Computed values

We ran r²SCAN on RbFeSe₂ (rubidium iron selenide) (space group C2/c, #15) and found that its volume is 30.3 Å³ per atom.
When intermetallic BaMgCu (space group P4/nmm, #129) is calculated with GGA-PBEsol, the volume is 28.3 Å³ per atom.